compound & space group & theory & electron band mass [m0] \\
\hline
Rb$_{3}$TeSe$_{2}$ & P-62m & r2SCAN+rVV10, without spin-orbit coupling, over all directions & 0.23 \\
palmierite-type Sr$_{3}$V$_{2}$O$_{8}$ & - & r2SCAN, without spin-orbit coupling, over all directions & 2.52 \\